Simulation summary

r2SCAN molecular dynamics gives the Al PKA in Al<sub>2</sub>O<sub>3</sub> (corundum structure, bonded to 6 O, 190-atom cell at 0 K, kicked along [1 -0.81 -0.19 -0.49], 39° from pointing at a bonded neighbour, on a line that passes 0.7 Å from the Al atom 3.1 Å ahead) (remark: this method missed its lab check in oxides) a displacement threshold energy E<sub>d</sub> for creating a stable defect of any kind of 53.8 eV and a minimum recoil energy to create a vacancy–interstitial pair of either the recoiling atom or another atom of 53.8 eV.

r2SCAN molecular dynamics predicts that a recoiling Si atom in Si (Fd-3m) (bonded to 4 Si, 144-atom cell at 0 K, kicked along [1 0.28 0.54], 26° from pointing at a bonded neighbour, on a line that passes 1.0 Å from the Si atom 2.1 Å ahead) (remark: not checked against measurements; may be too low, as the damage wasn't relaxed) has a displacement threshold energy E<sub>d</sub> for creating a stable defect of any kind of 19.7 eV and a minimum recoil energy to create a vacancy–interstitial pair of either the recoiling atom or another atom of 19.7 eV.